Calculated properties

Crystal & System & Theory & Remark & Largest harmonic wavenumber of the guest species with the host immobilized [cm⁻¹] & Harmonic wavenumber ν̃ of the 2nd highest guest mode in a rigid glass matrix [cm⁻¹] & 3rd highest harmonic vibrational wavenumber of the guest in the rigid glass [cm⁻¹] & Guest harm. vib. freq. (4th highest, glass fixed) [cm⁻¹] & Guest harm. vib. freq. (5th highest, glass fixed) [cm⁻¹] & Guest harm. vib. freq. (6th highest, glass fixed) [cm⁻¹] \\
\hline
a-SiO2 after densification & one Cl2 molecule, at one cell's lowest site, centred 2.48 Å from the nearest atom of the undisturbed glass, closest contact Cl to O 2.61 Å, at rest & r²SCAN+rVV10 & the glass is a bond-switching model; for the intact gas, which may also react with the glass & 550 & 180 & 170 & 120 & 110 & 100 \\